Computed values

Crystal	Theory	Remark	DC dielectric constant
glassy Al2O3–TiO2–Ta2O5–ZrO2 (62.2 mol% Al2O3, 21.8 mol% TiO2, 5.9 mol% Ta2O5, 10.1 mol% ZrO2)	DFT-r2SCAN	a learned potential made the glass	12.3
glassy Ta2O5–TiO2–SiO2 (66.7 mol% Ta2O5, 21.7 mol% TiO2, 11.7 mol% SiO2)	DFT-r2SCAN	a learned potential made the glass	17.7
glassy La2O3–HfO2 (46 mol% La2O3, 54 mol% HfO2)	DFT-r2SCAN	a learned potential made the glass	24.1
amorphous Si65Y18Ca17 oxynitride with 47% N	DFT-r2SCAN	a learned potential made the glass	11.1
glassy SnO2–Ga2O3 (78 mol% SnO2, 22 mol% Ga2O3)	DFT-r2SCAN	a learned potential made the glass	13.8
glassy Si0.77Y0.18B0.05O0.88N0.67	DFT-r2SCAN	a learned potential made the glass	7.99
glassy SnO2–In2O3–MgO (66.3 mol% SnO2, 22.7 mol% In2O3, 11 mol% MgO)	DFT-r2SCAN	a learned potential made the glass	15.2
glassy SiO2–TiO2–Al2O3 (82.1 mol% SiO2, 15.4 mol% TiO2, 2.6 mol% Al2O3)	DFT-r2SCAN	a learned potential made the glass	4.78
glassy B2O3–K2O–SiO2–Al2O3 (35.2 mol% B2O3, 21.3 mol% K2O, 36.1 mol% SiO2, 7.4 mol% Al2O3)	DFT-r2SCAN	a learned potential made the glass	5.53
glassy Ge28As23Se49 (at.%)	DFT-r2SCAN	a learned potential made the glass	11.0
amorphous Al71Si16Ba8Sr5 oxide	DFT-r2SCAN	a learned potential made the glass	8.28
amorphous C65B28H7 at 3.063 g/cm³	DFT-r2SCAN	a learned potential made the glass	13.7
glassy GeO2–Ga2O3 (94.2 mol% GeO2, 5.8 mol% Ga2O3)	DFT-r2SCAN	a learned potential made the glass	6.77
glassy Hf0.87Si0.13O1.8N0.14	DFT-r2SCAN	a learned potential made the glass	18.1
glassy Ge7As16Se77 (at.%)	DFT-r2SCAN	a learned potential made the glass	8.86
glassy Al2O3–HfO2–TiO2–SiO2 (39.9 mol% Al2O3, 21 mol% HfO2, 21 mol% TiO2, 18.2 mol% SiO2)	DFT-r2SCAN	a learned potential made the glass	11.1
amorphous In57Ga33Si10 oxide	DFT-r2SCAN	a learned potential made the glass	13.1
glassy Hf0.62Si0.38O0.8N0.8	DFT-r2SCAN	a learned potential made the glass	15.1
glassy Si0.7Al0.3O0.46N0.93	DFT-r2SCAN	a learned potential made the glass	8.17
glassy In2O3–Ga2O3–ZrO2 (48.2 mol% In2O3, 33.6 mol% Ga2O3, 18.2 mol% ZrO2)	DFT-r2SCAN	a learned potential made the glass	15.3
glassy ZnO-In2O3-SnO2 (molar ratio 72.2:11.1:16.7)	DFT-r2SCAN	a learned potential made the glass	14.4
glassy Ta2O5–BaO–GeO2 (53.8 mol% Ta2O5, 26.2 mol% BaO, 20 mol% GeO2)	DFT-r2SCAN	a learned potential made the glass	16.3
glassy In12As29Se59 (at.%)	DFT-r2SCAN	a learned potential made the glass	15.7
amorphous In79Zn15Mg6 oxide	DFT-r2SCAN	a learned potential made the glass	15.4
glassy Ta2O5–ZrO2–HfO2 (23.5 mol% Ta2O5, 39.5 mol% ZrO2, 37 mol% HfO2)	DFT-r2SCAN	a learned potential made the glass	19.6
glassy Si83N17 (mass density 2.321 g cm⁻³)	DFT-r2SCAN	a learned potential made the glass	13.4
glassy HfO2–Al2O3–SiO2 (61.5 mol% HfO2, 18.3 mol% Al2O3, 20.1 mol% SiO2)	DFT-r2SCAN	a learned potential made the glass	12.5
glassy Ge28As23Te14Se35 (at.%)	DFT-r2SCAN	a learned potential made the glass	15.8
glassy ZrO2–Ta2O5 (94.2 mol% ZrO2, 5.8 mol% Ta2O5)	DFT-r2SCAN	a learned potential made the glass	23.5
glassy SiO2–B2O3–ZrO2 (69.7 mol% SiO2, 12.4 mol% B2O3, 18 mol% ZrO2)	DFT-r2SCAN	a learned potential made the glass	5.37
glassy In2O3-ZnO-Ga2O3 (molar ratio 38.5:46.2:15.4)	DFT-r2SCAN	a learned potential made the glass	15.1
glassy Al2O3–TiO2–HfO2 (53.8 mol% Al2O3, 38.5 mol% TiO2, 7.7 mol% HfO2)	DFT-r2SCAN	a learned potential made the glass	11.8